Calculated properties

r²SCAN+rVV10 run on pristine Cu(111) surface, reaction MoCl5 → MoCl4* + Cl* (dissociative adsorption), in-plane supercell area 0.88 nm² finished: net Bader charge of the reacting Mo atom at the saddle point = 1.49 e, net Bader charge of the reacting Cl atom at the saddle point = -0.55 e
scalar-relativistic r²SCAN run on an isolated pair of neutral In and Sb atoms, lowest electronic state found, relative to the separate atoms (remark: not checked against measurements) finished: interaction energy at a separation of 0.8 Å = 708.3 eV, interaction energy at a separation of 0.9 Å = 452.8 eV, interaction energy at a separation of 1 Å = 288.1 eV, interaction energy at a separation of 1.1 Å = 182.7 eV, interaction energy at a separation of 1.2 Å = 116.5 eV, interaction energy at a separation of 1.3 Å = 74.95 eV
r²SCAN-D4//ωB97X-D3(BJ) run on gas-phase dissociative electron attachment e⁻ + Si(tBu)F3 → Si(tBu)F2 + F⁻ (remark: not checked against measurements) finished: thermochemical threshold Eth(0 K) = 3.56 eV
r²SCAN+rVV10 run on tetragonal polymorph of ZrO₂ (P42/nmc) with germanium replacing 6.25% of the host cations, coherent with the (111) plane of the polar phase at -3% biaxial strain, in its own most stable orientation, one SQS supercell (Zr₃₀Ge₂O₆₄) (remark: the tetragonal cell is distorted, and is tetragonal only on average) finished: ECN(Ge) = 4.0, average bond length lav of Ge = 1.783 Å, ECN(Zr) = 6.5, average bond length lav of Zr = 2.134 Å, ECN(O) = 3.0, average bond length lav of O = 2.097 Å
HISS run on Si dangling bond bonded to two O atoms and one Si atom near the interface between SiO₂ and Si(111), 1.4 Å into the amorphous SiO2 from interface 1, total charge 0, reaction: Si• + NH3 → Si-NH2 + H (remark: one path at one site in one model; the released atom ends up bonded, not free; an end point may not be fully relaxed; more than one step, with one saddle converged; not checked against measurements) finished: energy of the transition state with respect to the neutral dangling bond plus free NH₃ = 0.37 eV
scalar-relativistic r²SCAN run on neutral K atom interacting with a neutral Ga atom in vacuum, lowest electronic state found, unrestricted calculation finished: ⟨S**2⟩ at r = 1.1 Å = 2.01, ⟨S**2⟩ at r = 1.2 Å = 2.01, ⟨S**2⟩ at r = 1.3 Å = 2.01, ⟨S**2⟩ at r = 1.4 Å = 2.01, ⟨S**2⟩ at r = 1.5 Å = 2.01, ⟨S**2⟩ at r = 1.6 Å = 2.02
TASK on r²SCAN geometries run on SnO₂:Bi (P42/mnm, 2.08% of Sn sites, [Bi] = 5.7×10²⁰ cm⁻³), periodically doped with neutral impurities, r2SCAN cell parameters from before doping, excluding SOC (remark: not checked against measurements; the conduction band edge is ill-defined) finished: doping-induced shift of the lowest sublevel of the split Ec (minority spin, ↓) = -0.689 eV, spectral weight of the lowest level of the split conduction band edge (minority spin) = 44 %, shift of the second-lowest minority-spin CBM-derived level upon doping = 0.438 eV, minority-spin spectral weight carried by the second-lowest level arising from the splitting of the conduction band minimum (CBM) = 54 %
CCSD(T) with measured sublimation enthalpies run on reaction Rh(acac)(cod)(g) + 11/4 chd(g) → Rh(s) + 55/12 C6H6(g) + 2 CO(g) + 27/4 H2(g), acac: acetylacetonate, chd: 1,3-cyclohexadiene, cod: 1,5-cyclooctadiene finished: reaction enthalpy ΔH at T = 298 K = 1.56 eV
HISS run on single F-for-O substitution in a low-density model of amorphous InGaZnO₄ at 5.53 g/cm³, O site, original bond lengths Ga–O 1.90 Å, Zn–O 2.02 and 2.12 Å, In–O 2.11 Å, EF at the CBM, referenced to ½F₂ and ½O₂ (remark: a learned potential made the glass; not checked against measurements; one site in one model) finished: defect formation energy, q = +1 = -0.48 eV
PBE0-D3(BJ) run on gas-phase reaction B(NHtBu)3 → B(NH2)(NHtBu)2 + Me2C=CH2 (remark: not checked against measurements) finished: 298 K reaction enthalpy = 62.5 kJ/mol, reaction entropy ΔSr (298 K, 1 bar) = 209 J/(mol K)
a collision-limit estimate on ωB97M(2)//PBE0-D3(BJ) run on gas-phase reaction GeCl3Br → GeCl2Br + Cl (remark: not checked against measurements) finished: upper bound on log10(k∞/s⁻¹) at 200 °C = -23.1, upper bound on log10(k∞/s⁻¹) at 300 °C = -16.0, upper bound on log10(k∞/s⁻¹) at 400 °C = -11.0
r²SCAN+rVV10 run on pristine Co(0001), full inhibitor layer of butanethiol (bound by BuSH → C4H9S* + ½ H2), 1.47 nm² supercell, coverage of 6.1 molecules/nm² finished: largest pinhole diameter after desorption of the least strongly bound molecule = 2.7 Å, A_vdW/A_surface, with A_vdW the area covered by the molecules' van der Waals spheres = 0.99, largest opening diameter = 0.3 Å, ⟨z_top⟩ of the adsorbed molecules relative to the surface = 7.9 Å
RPBE run on junction of two fcc Ir(111) electrodes with 3.5 B atoms per nm² between them, stacking from bottom to top, close-packed rows parallel, leads aligned (remark: the same calculation in r2SCAN missed its lab check; an idealized interface) finished: work of separation at the weakest cut = 3.94 J m⁻²
transition-state theory with Eckart tunneling on CCSD(T)//ωB97X-D3(BJ) run on vapor-phase H₂ addition to MoOF₄ producing MoH(OH)F₄ (remark: not checked against measurements; may be far slower at low pressure; its basis overbinds saddles with such heavy atoms, so the barrier is probably too low) finished: log10 of the bimolecular rate constant in cm³/(molecule·s) at 100 °C (high-pressure limit) = -43.9, log10 of the bimolecular rate constant in cm³/(molecule·s) at 200 °C (high-pressure limit) = -37.3, log10 of the bimolecular rate constant in cm³/(molecule·s) at 300 °C (high-pressure limit) = -32.8, log10 of the bimolecular rate constant in cm³/(molecule·s) at 400 °C (high-pressure limit) = -29.7
rev-vdW-DF2//r²SCAN+rVV10 run on AlN(101̄0), outermost Al atoms each bonded to one NH₂, outermost N atoms each bonded to one H, reaction N-AlMe(OiPr)* + H → N-Al(OiPr)(CH2)* + H2 (hydrogen abstraction by a radical; following N-H* + AlMe2(OiPr) → N-AlMe(OiPr)* + CH4; the grafted Al is bonded to one N and one NH2 of the surface), in-plane supercell area 0.93 nm² (remark: not checked against measurements) finished: reactant adsorption energy (negative if bound) = -0.34 eV, E(separated products) − E(separated reactants) = -0.34 eV, energy of the adsorbed products relative to the separated reactants, before desorption = -0.39 eV, ΔE_des of the gaseous product = 0.05 eV
optB88-vdW//PBE0-D3(BJ) run on gas-phase reaction Al(CH3CH(CH2)CH3)2(N(CH3)2) → AlH(CH3CH(CH2)CH3)(N(CH3)2) + CH3C(CH2)CH3 (remark: the same calculation in ωB97M-V missed its lab check) finished: ΔHr(T = 298 K) = 92.4 kJ/mol
HSE06+rVV10 on r²SCAN+rVV10 geometries run on one Fe atom on free-standing monolayer 1T-ZrS2 with one S vacancy in the upper face (remark: the same calculation in r2SCAN+rVV10 missed its lab check) finished: adsorption energy at the most stable site, relative to the isolated atom (positive = bound) = 3.11 eV, transition-state energy for penetration relative to the free atom = -1.21 eV, energy at the most stable site relative to an adatom on the pristine sheet = -0.06 eV, saddle-point energy for permeation through the sheet, relative to an adatom on the pristine sheet = 1.84 eV
r2SCAN run on corundum (Al₂O₃), Al-site Hf adjacent to Al-site C, charge +2, C3 symmetry, local vibrational mode: the 2nd highest of 2, mostly of atoms other than the defect's C (remark: its lab check passed, but had no case like this) finished: harmonic frequency = 1048 1/cm
r²SCAN+rVV10 run on antipolar orthorhombic (Pbca) Hf0.5Zr0.5O2 with Pb on 9.38% of the cation sites and compensating vacancies on 4.69% of the O sites, stress-free, one quasi-random Zr15Hf14Pb3O61 cell (remark: not checked against measurements) finished: ΔE relative to the polar Pca2_1 phase = -11.2 meV per formula unit
rev-vdW-DF2 run on Ru(C₂H₄) on Ru(101̄1) finished: net Bader charge of the adsorbate = 0.02 e, Δφ on adsorption at 0.93 nm² per adsorbate = -0.53 eV, highest unscaled harmonic adsorbate frequency ω_max = 3099 1/cm
LDA run on Hf₀.₇₅Zr₀.₂₅O₂:La (6.25 cat%) in the monoclinic P21/c phase with compensating V_O on 1.56% of sites, no applied stress, one SQS realization with cell contents Hf₂₃Zr₇La₂O₆₃ (remark: not checked against measurements) finished: pseudocubic lattice parameter, shortest axis = 5.078 Å, middle pseudocubic lattice parameter = 5.191 Å, pseudocubic long-axis length = 5.228 Å
rev-vdW-DF2 on r²SCAN+rVV10 geometries run on HfO₂ with an amorphous structure, reaction Hf-O + H2 → Hf-H + H-O of one molecule with one Hf-O bond, one representative bond, d(Hf–O) = 2.2 Å, forming ∠Hf–O–Hf = 103° and 144°, attacked Hf bound to 8 O, leaving O to 3 Hf (remark: not checked against measurements; a learned potential made the glass; the search is unsure in glasses with a metal) finished: energy of the pre-reaction complex relative to the gas-phase molecule and the bare glass = 0.44 eV
B2GP-PLYP-D3(BJ)//ωB97X-D3(BJ) run on the gas-phase dissociative electron attachment e⁻ + B(vinyl)2 → B(vinyl)⁻ + C2H3 (remark: not checked against measurements; spin-contaminated) finished: thermochemical threshold Eth(0 K) = 3.48 eV
r²SCAN+rVV10//rev-vdW-DF2 run on CH₂NH* → CHNH* + H* on Al/Ir-terminated IrAl(110) (remark: the same calculation in rev-vdW-DF2 missed its lab check) finished: barrier height from the adsorbed reactant to the transition state = 0.44 eV, saddle-point energy with respect to the gaseous reactant = -1.43 eV